Calculated properties

formula & space group & case & method & near-Fermi-level density of states (DOS, window half-width ≈ 0.4 eV) [states/eV per atom] \\
\hline
orthorhombic Pd$_7$Au$_3$Zn$_2$ & Fmmm & silver substitutional on zinc (AgZn), site fraction 1/6 & vdW-DF3-opt1 & 0.759 \\
orthorhombic Ti$_2$Si$_3$ & Fmmm & - & optB88-vdW & 0.376 \\